Calculated properties

compound  space group  system  method  result
Li$_4$Nb$_3$TeO$_{12}$  P1, triclinic  -  r²SCAN, from the Fermi surface  mean plasma energy ħω_p 1.73 eV
BeSnSb$_2$  I$\bar{4}$2d, tetragonal  temperature: 900, bands: hse06, carriers: holes, doping: 19  r²SCAN's bands fitted to HSE06's (without spin-orbit coupling)  HSE06 bandgap used in the calculation 0.47 eV